Simulation summary

Q: What does PBEsol give for ScAu5 in P4/mmm (on the lattice of YAu5)?
A: The phonon-limited resistivity at 300 K is 17.8 μΩ cm.

Q: What does optB88-vdW give for VCuAs in P4/nmm?
A: The density of states within about 0.4 eV of the Fermi level is 0.604 states/eV per atom.

Q: What does LDA give for GaB2N2P in I-4m2, No. 119?
A: The electron effective mass is 0.41 electron masses.

Q: What does r2SCAN give for ordered Ga0.75Al0.25Sb0.25As0.75 in Pm, No. 6?
A: The electron effective mass is 0.10 electron masses.

Task: estimate the HSE06 result for Mg2NbN3 in C2/c.
Answer: computed smallest direct gap 3.031 eV

Task: estimate the PBEsol result for Al2BN2P in Imm2.
Answer: longitudinal speed of sound in a polycrystal 10.22 km/s, transverse speed of sound in a polycrystal 5.834 km/s and elastic Debye temperature 864.6 K

Q: What does r2SCAN give for B4P3Sb in P3m1, No. 156 (+1% uniaxial strain along [1-100], other dimensions held)?
A: The energy relative to the unstrained cell is 1.419 meV/atom and the uniaxial stress, positive in tension is 3.416 GPa.

Task: estimate the LAK result for MgLaPdSi2 in F222, No. 22.
Answer: density of states within about 0.4 eV of the Fermi level 0.253 states/eV per atom

Q: What does SOGGA11 give for zinc blende MgTe (remark: without LO-TO splitting)?
A: The highest zone-center phonon is 224 cm⁻¹.
In the lab, MgTe (phase not stated) shows a zone-centre TO phonon of 235 cm⁻¹ (300 K, Raman spectroscopy).

Q: What does HISS give for HfGe4SiN8 in R3m, No. 160?
A: The computed smallest direct gap is 3.386 eV.

Q: What does HSE06 give for CaZn3Se4 in Pm, No. 6?
A: The computed band gap is 2.36 eV.

Task: estimate the HSE06 result for Ni2Ga2Sn in P-3m1, No. 164.
Answer: density of states within about 0.2 eV of the Fermi level 0.183 states/eV per atom, shear modulus (Hill average) 49.56 GPa, Young's modulus (Hill average) 131.2 GPa, elastic constant C11 178.6 GPa, elastic constant C12 92.93 GPa and elastic constant C13 84.85 GPa